Computed values

- GaIn₇Se₄S₄ (P3m1): GW (G₀W₀@PBEsol) calculated band gap 1.4 eV
- Al₃In₂AsSb₄ (R3m), using the In₂Ga₃AsSb₄ cell parameters: HSE06 calculated E_g (direct) 0.558 eV
- TaCrMg₂N₄ (P2/m), uniaxially strained by -1.5% along [100]: HSE06 maximum local spin moment 2.780 Bohr magnetons, E_strain 3.249 meV/atom, stress along the uniaxial loading direction (positive for tension) -6.810 GPa
- TeAsI (C2/m): HSE06+D3 bulk modulus B_0 16 GPa
- Mg₂PbSe₂Te (Immm): PET-OMAD-S (machine-learned potential) E_f -0.8 eV per atom
- ordered HgSe₀.₈Te₀.₂ (R3m), under biaxial strain of +1.5% in the (0001) plane: r2SCAN cell volume per atom 31 A^3/atom
- CoRh₇ (Fm3̄m): PBEsol+SOC (remark: not the ground state) DOS within ~0.2 eV of E_F 1.373 states/eV per atom, maximum local spin moment 1.843 Bohr magnetons, maximum on-site orbital magnetic moment (absolute value) 0.092 Bohr magnetons
- AgLi₂F₃ (P3̄m1): HSE06 calculated band gap 3.9 eV
- MgWO₄ (magnesium tungsten oxide) (I4₁/a): PBEsol E_f -2.4 eV per atom; vs observed: MgWO4 (P2/c): formation enthalpy -366.3 kcal/mol (298 K)
- CO₂ (carbon dioxide) (P4₂/mnm), under 4 GPa pressure: rev-vdW-DF2 (remark: doubtful) orientationally averaged effective hole mass (harmonic average) 2.140 m_e
- Zn₃PdBa (Pm3̄m), under 4 GPa pressure: LDA calculated band gap 0.0 eV
- MoNb (Cmmm): mBEEF DOS within ~0.2 eV of E_F 0.585 states/eV per atom, average Fermi velocity 8.067 10⁵ m/s
- Au₃Lu₂Y (P4/mmm): mBEEF DOS within ~0.2 eV of E_F 0.482 states/eV per atom
- Ag₂RaSiSe₄ (I222): r2SCAN cell volume per atom 27 A^3/atom
- Mn4Co3Ni (I4/mmm): MACE-MPA-0 (machine-learned potential) E_f -0.1 eV per atom
- SbF3 (P63/mmc): PBEsol (remark: doubtful: two programs disagree under PBEsol) optical constant n at 193 nm 2.183; vs observed: SbF3 (Ama2): refractive index 1.574 (at 589 nm, least principal value)
- PtSi2O4 (P21/c): r2SCAN+rVV10 m_e* 0.67 m_e
- AuS₂I (C222₁): HSE06+D3 calculated band gap 1.2 eV
- Sn₃Au₆In₂Sr₄Ge₅ (Fmm2): r2SCAN+SOC DOS within ~0.4 eV of E_F 0.264 states/eV per atom
- SnRh₄Y₂Mg₂Si₃ (P1̄), P1̄ ordering, 42% unlike pairs: r2SCAN calculated band gap 0.0 eV
- SnNiAuAg (P3m1), under 10 GPa pressure: PBEsol DOS within ~0.2 eV of E_F 0.385 states/eV per atom
- AlInGa₃N₅ (R3m): PET-OMat-S (machine-learned potential) elastic stiffness constant C44 107.1 GPa, VRH Poisson's ratio 0.251, polycrystalline longitudinal sound velocity 7.228 km/s, transverse elastic wave velocity in the polycrystal 4.165 km/s, θ_D from the mean sound velocity 636.2 K
- Al₃CoMn₂ (P4/mmm): LDA (remark: doubtful: it relaxed to a cell whose proportions differ from the given one's by over 8%) E_f -0.3 eV per atom
- Hg₂Mg₂CsAs₃ (Pmmm): SCAN0 calculated band gap 1.2 eV